DFT results

Calculations on Br₆Cs₂KSn in I4/m, #87 with r2SCAN+rVV10 yield a theoretical E_gap of 0.23 eV. With r2SCAN meta-GGA, we obtain for BiPd₈Si₂ in C2/m, #12 a Bi 6p orbital occupancy per atom of 3.1 and an occupied Bi 6p band centre relative to E_F of -3.84 eV. With r2SCAN+rVV10, we obtain for CdCl₂·H₂O in Cmcm, #63 an energy offset between the first and second valence bands of 0.20 eV. Experimentally, DyMn2O5 (Pbam) has an optical gap of 1.78 eV (polycrystal, 298 K, onset of optical conductivity, infrared reflectivity). With HSE06 hybrid DFT, we obtain for DyMn2O5 in Pbam (remark: 4f levels left out) a theoretical E_gap of 3.08 eV. Calculations on Sc4Ru7Si6 in Im-3m with r2SCAN meta-GGA yield an unscreened plasma energy of the conduction electrons of 2.28 eV, a lowest plasmon energy of 19.72 eV, an opaque-surface solar absorptance α_sol of 46 %, a VLT (10 nm film) of 20 % and a mean imaginary dielectric constant ε₂ due to interband transitions at wavelengths of 800 to 2500 nm of 34. Calculations on Ir₂NiSi₂Y in Imma, #74 with r2SCAN meta-GGA yield a Si 3p orbital occupancy per atom of 2.9 and an occupied Si 3p band centre relative to E_F of -5.03 eV. Calculations on AgAlGaZr in Pmmm, #47 with r2SCAN meta-GGA yield a L* of 75, a CIELAB a* of -2, a b* (CIELAB color) of -3 and a CIELAB chroma C* of 3. Calculations on AgBr₄Cs₂Tl in Cmcm, #63 with r2SCAN+rVV10 yield a Cs 5p orbital occupancy per atom of 6.0, an occupied Cs 5p band center relative to the valence band maximum of -6.91 eV, a Tl 6s orbital occupancy per atom of 1.9, an occupied Tl 6s band center relative to the valence band maximum of -3.97 eV, a Tl 6p orbital occupancy per atom of 0.9 and an Ag 4d orbital occupancy per atom of 9.9.